DFT results

Within r2SCAN, a strontium dopant on a calcium site (Sr(Ca)) in CaTi₂O₄ (Cmcm, #63) (1-in-6 replacement) is found to have a substitution energy E_sub of 0.7 eV.

the (111) PuRh₃ surface (Pm-3m, #221) (4.5 Å thick) was studied in r2SCAN, where its avg. NN distance r_NN equals 2.691 angstrom, its distance between the top and bottom atomic planes of the slab equals 2.655 angstrom and its shortest interatomic distance equals 2.648 angstrom.